{"formula": "single N-for-Cu substitution 1.0 Å under the terminating Al plane of θ-CuAl2(001)", "case": "N displaced from the lattice site after relaxation", "xc": "rev-vdW-DF2", "remark": "this method missed its lab check on pure metals; metastable, as a structure with a displaced host atom lies lower", "substitutional impurity formation energy (μ_N set by gaseous NH3 minus 3/2 H2, μ_Cu by bulk solid Cu) [eV]": 0.23}
{"formula": "a free-standing (100) film of 4 cation layers cut from polar orthorhombic (Pca21) Hf0.5Zr0.5O2", "case": "polar axis c, Hf and Zr in alternate planes, with 2 H2O taken up on each face per 26 Å² cell", "xc": "HSE06 on r2SCAN+rVV10 geometries", "remark": "not checked against measurements; sensitive to the arrangement of H", "vacuum level offset ΔE_vac (positive polar face minus negative polar face) [eV]": -0.30, "ionization energy shift with respect to the bare film (referenced to the bulk band edge, average of both faces) [eV]": -1.59}
{"formula": "β-gallium sesquioxide", "case": "C_O–H_i center, charge 0, spin 1/2, on the O site with 3 Ga at a mean 1.91 Å, about Cs symmetry, nucleus: O with 3 Ga at 1.83 to 1.97 Å, 3.03 Å from the atom with the most spin, mean of 2 alike", "xc": "r2SCAN on HSE06 geometries", "remark": "this charge is never the stable one; in a test radical the isotropic part was over 25% off the all-electron value", "¹⁷O A_iso [MHz]": -20.9, "axial component of the ¹⁷O hyperfine tensor, (A∥ − A_iso)/2 [MHz]": -7.76}
{"formula": "transition state of the gas-phase ligand exchange Si(CH3)3(N(CH3)2) + Zn(C2H5)2 → Si(CH2CH3)(CH3)3 + Zn(N(CH3)2)(C2H5)", "case": "singlet reaction channel", "xc": "ωB97X-D3(BJ)", "Zn-N distance (forming bond) [Å]": 1.97, "Mayer bond order of the forming Zn-N bond": 0.52}
{"formula": "amorphous In-Ga-Zn oxide (In:Ga:Zn = 2:3:1)", "case": "Zn atom (bonded to 4 O at 1.91 to 2.07 Å), defect-free, quenched sample 1", "xc": "r2SCAN with semicore states", "remark": "such values missed their lab check; a learned potential made the glass", "⁶⁷Zn NQCC (C_Q) [MHz]": -27.8}
{"formula": "clean Ru(0001)", "case": "Ga atom (in C2H5Ga; bonded to C, and to 3 Ru of the surface) of reacted GaEt3 (split into C2H5Ga (on Ru) and 2 × C2H5 (on Ru)), adsorbate coverage of 0.99 per nm²", "xc": "RPBE ΔSCF on r2SCAN+rVV10 geometries", "remark": "not checked against measurements; other products may be lower", "core-level Ga 2p3/2 binding-energy shift (relative to Ga bonded to 3 C in gaseous GaEt3, after adding the adsorbate-free surface's work function) [eV]": -1.78}
{"formula": "amorphous SiO2 bearing 4.1 silicon-bound CH3 groups per square nanometer", "case": "C atom (in a molecule with no bond to the surface; bonded to O and Co; one of 6 alike) of intact adsorbed dicobalt hexacarbonyl tert-butylacetylene, adsorbate coverage of 0.69 per nm²", "xc": "r2SCAN ΔSCF on r2SCAN+rVV10 geometries", "remark": "not checked against measurements; one small patch, and a learned potential made the glass; less sure, as electrons probably drifted into a level that the hole pulls down", "core-level C 1s binding-energy shift (relative to C bonded to O and Co in gaseous CCTBA) [eV]": -0.86, "final-state (screening) part of the C 1s shift (relative to C bonded to O and Co in gaseous CCTBA) [eV]": -0.54}
{"formula": "amorphous InGaZnO4 with a low mass density of 4.75 g cm⁻³", "case": "In atom (neighbours O at 2.12, 2.13, 2.16, 2.22 and 2.54 Å; H at 2.03 Å; nearest metal Zn at 3.00 Å; 2.03 Å from the defect) at an O vacancy holding one H (charge +1; as H on metal; the missing O was bonded to 3 In; nearest metals In at 2.0 Å, In at 2.2 Å, In at 2.3 Å, Ga at 3.2 Å and Zn at 3.6 Å)", "xc": "r2SCAN ΔSCF", "remark": "not checked against measurements; a learned potential made the glass; without the cell's charged background, about 0.2 eV higher per unit of positive charge", "In 3d core-level binding energy shift relative to the In average in the defect-free film [eV]": 0.46}
{"formula": "non-crystalline In–Ga–Zn oxide with [In]:[Ga]:[Zn] = 1:1:2", "case": "O atom (bonded to 1 In and 3 Zn at 1.98 to 2.10 Å), sample 2, generated by quenching, no defect introduced", "xc": "r2SCAN with semicore states", "remark": "such values missed their lab check; a learned potential made the glass", "¹⁷O C_Q [MHz]": 4.06}
{"formula": "decomposition of surface-bound BN to B* and N* on Si-terminated C54 TiSi2 (111)", "xc": "optB88-vdW//rev-vdW-DF2", "remark": "not checked against measurements; the surface itself rearranges", "reaction energy relative to isolated adsorbed species, without coadsorbate interactions [eV]": -0.16}
{"formula": "single N atom adsorbed on the S side of free-standing 2H Janus MoSSe monolayer", "xc": "r2SCAN+rVV10 with spin–orbit coupling", "remark": "the same atoms are lower as another defect; such values missed their lab check", "(0/+) level relative to the valence band maximum [eV]": 0.45, "(0/+) level's depth below the conduction band minimum [eV]": 1.15, "Fermi-level position of the +1/0 charge-state transition, with the vacuum level as zero [eV]": -5.37, "(-/0) level relative to the valence band maximum [eV]": 1.28, "(-/0) level's depth below the conduction band minimum [eV]": 0.32, "Fermi-level position of the 0/-1 charge-state transition, with the vacuum level as zero [eV]": -4.54}
{"formula": "NCO⁻ loss from NbCl4(NCO)⁻ to form NbCl4 in the gas phase", "xc": "ωB97M-V//ωB97X-D3(BJ)", "remark": "not checked against measurements", "dissociation energy at 0 K [eV]": 2.89}